At the DFT (r2SCAN) level, La2 O5 Sn1 (Pnma) shows an average volume per atom of 15.5 Å3/atom.
At the RPBE level, the (110) surface of In3GaBi4 (P-43m) (remark: relaxed again to a volume 11% larger than its try's) shows an adsorption energy of atomic oxygen at the GGA-RPBE level of 0.69 eV, an E_ads of CO (RPBE) of -0.07 eV and a RPBE adsorption energy of O relative to that of CO of 0.77 eV.
At the r²SCAN+U level, spinel CoFe2O4 shows a formation enthalpy of -1.59 eV/atom. When CoFe2O4 (Fd-3m) is measured, the formation enthalpy is -1088.7 kJ/mol (cubic, 298 K).
According to DFT (r2SCAN), a Bi2 Ca1 Mn2(0001) slab (P-3m1) (slab: large) has a ΔE_CH3* (r2SCAN) of 0.14 eV.
According to DFT (r2SCAN), AlSiCN (P3m1) (remark: no self-trapped carrier was found) has a self-trapped hole (STH) binding energy of 0.00 eV.
According to band alignment (HSE06, as a correction to r²SCAN+rVV10), the (110) surface of NbCoSn (F-43m) has a HSE06 min(CBO, VBO) vs. InP of -0.60 eV, a HSE06 hole injection barrier from InP at the lowest-energy surface of -0.60 eV and a conduction-band discontinuity with respect to InP (HSE06 hybrid functional, lowest-energy surface) of 0.63 eV.
According to DFT (r2SCAN), Ce1 O6 Th2 (Immm) has an average volume per atom of 14.2 Å3/atom.
According to r²SCAN+rVV10, Ag1 Ni1 Ti4 (P4/mmm) has a formation enthalpy of -0.16 eV/atom.
According to r²SCANh, wolframite-type MnMoO4 has a theoretical band-gap energy of 2.24 eV.
According to r²SCAN+rVV10, Cu2 Hg1 Se1 Sn1 Te3 (Cm) has a crystallographic density D_x of 6.66 g/cm3, an energy above the convex hull of competing phases of 16 meV per atom and a cohesive energy per atom of 3.03 eV/atom.
At the DFT (r2SCAN) level, a Ge1 Te5 Tl2(100) slab (P4/mbm) (remark: on (100), next to Te) shows a DFT-r2SCAN reaction barrier for H2 dissociation starting from the free molecule and clean surface of 1.301 eV, a r2SCAN dissociative adsorption energy of H2 (adjacent fragments) of 0.95 eV and a transition-state energy E_TS for dissociative adsorption of H2 (r²SCAN) of 1.30 eV.
At the r²SCAN+rVV10 level, chalcopyrite LiAlTe2 shows an elongation of the Wulff shape of 1.12, an equilibrium crystal shape (ECS) flatness of 1, a largest {hkl} Wulff area fraction of 39 %, an area-averaged γ of the equilibrium crystal shape (ECS) of 0.50 J/m², an E_f of a 5 nm nanoparticle of -0.707 eV/atom and an equilibrium morphology sphericity of 0.93.
At the hybrid DFT (HSE06) level, Bi3 Er1 O6 (R-3) shows a crystallographic density D_x of 8.54 g/cm3.
According to DFT (r2SCAN), Bi7 Cu1 Ni8 Y8 (F-43m) has a crystallographic density D_x of 8.48 g/cm3, an energy above the convex hull of competing phases of 106 meV per atom, a cohesive energy per atom of 4.38 eV/atom and a N(E_F) of 0.18 per eV per atom.
According to r²SCAN+rVV10, the (110) surface of Hf3Si (P42/n) has a work function Φ of 3.56 eV.
According to r²SCAN+rVV10, Cu1 Sn1 Zr1 (Pnma) has a mean energy for a set of vacant lattice sites of 1.18 eV.
According to the study of a defect (r²SCAN, against HSE06's band edges), interstitial Co in chalcopyrite CdGeAs2 (I-42d) has an E_form (mid-gap Fermi level, growth conditions favoring the defect) of 2.04 eV and a midgap interstitial formation energy E_form relative to the elemental phase of 1.58 eV.
According to DFT (r2SCAN), Bi2 Ge1 O5 (Cmc2_1) has a crystallographic density D_x of 8.09 g/cm3 and a cohesive energy per atom of 4.36 eV/atom.
According to DFT (r2SCAN), the dilute limit of Al doping in C5 Hf1 Ti5 (C2/m) has an Al solution enthalpy of 1.10 eV, a solution energy of Al at the solubility limit of 1.78 eV and an Al solute misfit volume ΔV of -1.1 Å3.
At the DFT (r2SCAN) level, Ge1 In3 O6 (R-3) shows a B_0 of 161 GPa.
According to hybrid DFT (HSE06), Al31 Ga1 N32 (P-43m) has a theoretical band-gap energy of 4.55 eV.
At the DFT (r2SCAN) level, Cu2 Ni15 Y2 (R-3m) shows a mean energy for a set of vacant lattice sites of 1.49 eV.
At the r²SCAN+rVV10 level, ordered inverse spinel MgIn2O4 (P4_122) shows an average volume per atom of 12.4 Å3/atom.
According to r²SCAN+rVV10, I5 La1 Mg1 (Cmcm) has a theoretical band-gap energy of 2.19 eV.
At the DFT (r2SCAN) level, S32 Ti15 W1 (R-3m) (remark: the magnetic order is undecided) shows a site magnetic moment (max.) of 0.43 Bohr magnetons, a net magnetization of 0.01 T, an absolute value of the spin polarization at E_F of 31 % and a min(E_non-FM) − E_FM of 3 meV per magnetic atom.
At the DFT (r2SCAN) level, Ge2SiO6 (Ibam) (remark: with most of the surface rearranged) shows an elongation of the Wulff shape of 1.02, an equilibrium crystal shape (ECS) flatness of 1.09, a largest {hkl} Wulff area fraction of 54 %, an area-averaged γ of the equilibrium crystal shape (ECS) of 1.03 J/m², an E_f of a 5 nm nanoparticle of -2.011 eV/atom and an equilibrium morphology sphericity of 0.881.
According to DFT (r2SCAN), the (301) surface of Y2InGe2 (P4/mbm) has a work function Φ of 3.80 eV.
At the DFT (r2SCAN) level, As4 Cd2 Sn1 (Pnma) shows a formation enthalpy of -0.16 eV/atom.
At the derived from r²SCAN, and from the RPA on the lowest face (on RPBE's orbitals, with r²SCAN's relaxation) level, cubic BaSnO3 (Pm-3m) shows a Griffith critical stress intensity factor from the random-phase approximation of 0.826 MPa √m.
At the r²SCAN+rVV10 level, Hf6N5 (C2/m) shows a B_0 of 255 GPa.
According to DFT (r2SCAN), Y2Ta3Ge4 (Pnma) has a crystallographic density D_x of 10.00 g/cm3, an energy above the convex hull of competing phases of -51 meV per atom, a cohesive energy per atom of 6.01 eV/atom and a N(E_F) of 0.29 per eV per atom.
At the DFT (r2SCAN) level, Sc3CO2 (C2/m) shows a total magnetic moment per atom of 0.00 μ_B/atom.